V_S–O complex near the a-SiO2/1L-MoS2 interface, 1.5 Å into the monolayer MoS2 from interface 1 / HSE06+D3(BJ) (remark: one site in one model; shallow levels aren't counted) / q (stable for all EF in the 1L-MoS2 gap) 0.00 e
O vacancy near the interface of a-Al2O3 on ML MoS2, 5.3 Å into the amorphous Al2O3 from interface 2, at a site bonded to 3 Al / TASK (remark: one site in one model; shallow levels aren't counted; a nearby site is lower; a lower state of another sort isn't counted; a lower structure may be missing) / q (stable for all EF in the 1L-MoS2 gap) 2 e
H interstitial near the amorphous HfO2/monolayer MoS2 interface, 0.4 Å into the monolayer MoS2 from interface 2, bonded to 1 O at charge +1, bonded to 1 S at charge -1 / HSE06+D3(BJ) (remark: one site in one model; shallow levels aren't counted) / q (stable for all EF in the 1L-MoS2 gap) 1 e